Simulation summary

formula  space group  system  theory  result
Al1 Ga4 In1 Sb6  P3m1  -  rev-vdW-DF2  formation energy per atom -0.1 eV per atom
Al4 N3 P1  Pm  +1.5% (001) biaxial strain  DFT-HSE06  computed E_gap 1.5 eV